Simulation summary

* TaZn2Ga4 [I4/mmm], Pb substituting for Ga, 1 in 16: SOGGA density of states within about 0.4 eV of the Fermi energy 0.382 states/eV per atom
* α-MnS [Fm-3m]: PBEsol calculated bandgap 0.00 eV